Computed values

1. Na3CuI4 (P-43m): DFT-r2SCAN volume 39.4 Å³/atom
2. Li<sub>2</sub>GeSe<sub>2</sub>S (Cc): AM05 (remark: doubtful: it includes the strain energy of another functional's geometry) energy of mixing from Li2GeS3 and Li2GeSe3 in the Cc structure 18.26 meV/atom
3. NiMoP<sub>2</sub> (P6<sub>3</sub>/mmc), P<sub>Mo</sub><sup>×</sup> center, supercell of 32 atoms: DFT (LDA) density of states within about 0.4 eV of the Fermi level 0.385 states/eV per atom
4. TaMoS<sub>2</sub>Se<sub>2</sub> (P-6m2), Se<sub>Ta</sub><sup>×</sup> center, vs. pure elements, 24 atoms/cell: PET-OMAD-S (machine-learned potential) (remark: doubtful: it includes the strain energy of another functional's geometry) formation energy 4.85 eV